DFT results

Q: What does DFT-HSE06 give for Mo-site W in TaNbMo2 (P4/mmm) (25% W-doped)?
A: The DOS within ~0.4 eV of EF is 0.615 states/eV per atom.

Q: What does DFT-r2SCAN give for Hf2Zr4CoIn2 (Amm2)?
A: The mass per unit volume is 8.791 g/cc, the mean distance to the closest neighbouring atom is 2.822 angstrom, the lattice parameter along the a axis is 3.371 angstrom, the lattice parameter b is 13.99 angstrom, the lattice parameter c is 8.093 angstrom and the Zr–neighbour distance averaged over the 2 closest atoms is 2.692 angstrom.

Task: estimate the DFT-PBEsol result for the neutral Pd vacancy in Zr3Pd2Zn7 (C2/m) (calculated in a cell of 36 atoms).
Answer: DOS within ~0.4 eV of EF 0.807 states/eV per atom

Task: estimate the WC result for the neutral Ba vacancy in BaCaLa2Rh (P4/mmm) (calculated in a cell of 30 atoms).
Answer: DOS within ~0.4 eV of EF 1.089 states/eV per atom

Q: What does MS1 give for the (11-20) surface plane of HfWN (P3m1) (thickness t = 7.8 Å)?
A: The DOS within ~0.2 eV of EF is 0.574 states/eV per atom.

Q: What does r2SCAN+rVV10 give for neutral H in an interstitial position in Mn2RuC6N6 (P-31m) (calculated in a cell of 30 atoms)?
A: The net spin magnetization integrated over the cell is 1 μ_B and the maximum spin magnetic moment on a single atom is 4.432 μ_B.

Task: estimate the DFT-PBEsol result for a (0001) thin film of Fe7Ni2 (film thickness ~7 Å, {111}-oriented with respect to the parent cubic axes, Mn in place of the outermost Fe).
Answer: DOS within ~0.2 eV of EF 1.359 states/eV per atom, degree of spin polarisation around EF -54.84 % and maximum spin magnetic moment on a single atom 3.884 μ_B

Task: estimate the r2SCAN+D3(BJ) result for the (010) surface of Hf4NbC2N3 (Cm) (9.0 Å film).
Answer: DOS within ~0.2 eV of EF 0.308 states/eV per atom

Q: What does DFT-HSE06 give for the neutral Au vacancy (4-fold site) in CaAu2GaAl (P4/nmm) (calculated in a cell of 30 atoms)?
A: The DOS within ~0.4 eV of EF is 0.363 states/eV per atom.

Task: estimate the DFT-r2SCAN result for Ca-site Ta in cubic antiperovskite Ca3GeO (1/24 substitution).
Answer: net spin magnetization integrated over the cell 3.061 μ_B and maximum spin magnetic moment on a single atom 1.391 μ_B

Task: estimate the DFT-r2SCAN result for the (10-10) surface plane of Hf2RuAl3 (P63/mmc) (thickness t = 4.5 Å).
Answer: mean distance to the closest neighbouring atom 2.695 angstrom, slab thickness d between the centres of the outermost atoms 3.146 angstrom and shortest interatomic distance 2.567 angstrom

Task: estimate the DFT-HSE06 result for a (10-11) thin film of Ir3Sn4 (thickness ≈ 7 Å, Pb substituted for the outermost Sn) (remark: doubtful).
Answer: DOS within ~0.2 eV of EF 0.396 states/eV per atom

Q: What does HSE03 give for Cr substituting for Ta in HfZrTaS6 (P3m1) (1 in 4) (remark: doubtful)?
A: The net spin magnetization integrated over the cell is 2.987 μ_B.

Task: estimate the DFT-HSE06 result for La-site Ba in LaScC (Pmmn) (1/12 substitution).
Answer: DOS within ~0.4 eV of EF 0.574 states/eV per atom

Task: estimate the HISS+SOC result for the (1 0 0) surface plane of KHBr2 (I4/mcm) (thickness t = 14.5 Å).
Answer: ionization potential 7.68 eV

Q: What does DFT-PBEsol give for Nb4AuAlC2 (P-6m2)?
A: The formation enthalpy is -0.54 eV/atom.

Q: What does r2SCAN+rVV10 give for W2MoGe3Si3 (Cm)?
A: The DOS within ~0.4 eV of EF is 0.144 states/eV per atom.

Q: What does DFT-HSE06 give for a neutral Ni-on-Ga antisite defect (4-fold site) in La2Ni4InGa3 (P-4m2) (relative to the pure elements, supercell of 30 atoms) (remark: doubtful: it includes the strain energy of another functional's geometry)?
A: The formation energy is 1.47 eV.

Q: What does DFT-HSE06 give for AgAuSnTiTe4 (C2)?
A: The calculated energy gap is 0.49 eV.

Q: What does HSEsol give for the (1 0 0) surface plane of Zr3Fe (Cmcm) (thickness t = 4.9 Å) (remark: doubtful: it includes the strain energy of another functional's geometry)?
A: The E_surf is 1.49 J m⁻².

Q: What does DFT-HSE06 give for CuCd2GaTe2S2 (C2)?
A: The hole conductivity effective mass (directional harmonic mean) is 0.385 mₑ and the enthalpy of mixing ΔH_mix from the I-42m end members CuCd2GaTe4 and CuCd2GaS4 is 28.91 meV/atom.

Q: What does DFT-HSE06 give for the (0 0 1) surface plane of K2Ag2GeS4 (Fddd) (thickness t = 5.2 Å)?
A: The E_surf is 0.18 J m⁻².

Task: estimate the BEEF-vdW result for CoAg4Al3 (Pmm2).
Answer: DOS within ~0.4 eV of EF 0.453 states/eV per atom

Task: estimate the LAK result for Mg2Zn2SiGeO8 (Cm) (remark: doubtful).
Answer: hole conductivity effective mass (directional harmonic mean) 3.380 mₑ

Task: estimate the DFT-PBEsol result for the neutral Sb vacancy in B4P2AsSb (R3m) (calculated in a cell of 72 atoms).
Answer: net spin magnetization integrated over the cell 0.999 μ_B and maximum spin magnetic moment on a single atom 0.319 μ_B

Q: What does DFT-PBEsol give for Ba2SrLaRuZnO8 (Amm2)?
A: The formation enthalpy is -2.35 eV/atom.

Q: What does DFT-r2SCAN give for C-site B in Sc2ZrAlC (P4/mmm) (1/6 substitution)?
A: The DOS within ~0.4 eV of EF is 0.370 states/eV per atom.

Task: estimate the DFT-PBEsol result for La3ZnIn2 (P-3m1) (remark: without LO-TO splitting).
Answer: maximum zone-center phonon frequency (no LO-TO splitting) 136 cm⁻¹

Q: What does PET-OMat-S (machine-learned potential) give for Mg3RuPd2InGe2 (Amm2)?
A: The mean atomic volume is 17.3 A^3/atom.

Q: What does DFT-HSE06 give for N-site Be (site 1 of 2) in IrN2 (P21/c) (1/24 substitution)?
A: The ΔE_sub is 1.95 eV.

Q: What does DFT (LDA) give for N-site Cl in β-GaN (1/16 substitution) (remark: doubtful: it includes the strain energy of another functional's geometry)?
A: The ΔE_sub is 4.47 eV.

Task: estimate the DFT-r2SCAN result for HfGeN2O (Cc).
Answer: CBM effective mass 0.61 mₑ